First-principles data

Calculations on the band of the bend of OH bonded to Si (the highest in wavenumber of 3 such; one mode per cell) at the reacting site before the step Hf-O-H* + ZrCl4 → Hf-O-ZrCl3* + HCl (earlier: HfCl4 binds at O-H and loses Cl as HCl, then H2O replaces the grafted group's Cl with OH, releasing HCl (three times)) on Q³ α-cristobalite SiO2(101) surface (4.9 SiOH nm⁻²) (1.6 nm² cell) with rev-vdW-DF2 (remark: not checked against measurements) yield an IIR per cell (E ⊥ surface) of 32 km/mol.

With GGA-PBEsol, we obtain for the band of the symmetric C-H stretch of CH3 bonded to N (the lower in wavenumber of 2 such; 3 modes per cell) at the reacting site after the step Hf(NEtMe)4 → Hf(NEtMe)3* + NEtMe* on bare Si(100), with buckled dimers (p(2×2)) (1.2 nm² cell) (remark: not checked against measurements; the product may have lower forms; rough, from few k-points) an IR intensity per cell summed over both in-plane directions of 140 km/mol.